{"formula": "Sm-type thulium", "xc": "r²SCAN", "Im ε_inter at ħω = 3 eV": 13, "Im ε_inter at ħω = 5 eV": 3.4}
{"formula": "ZrTi3Au4", "sg": "P4mm", "xc": "r²SCAN", "⟨V_Bader⟩(Zr) [Å3]": 16.2, "⟨V_Bader⟩(Ti) [Å3]": 12.7, "⟨V_Bader⟩(Au) [Å3]": 21.7}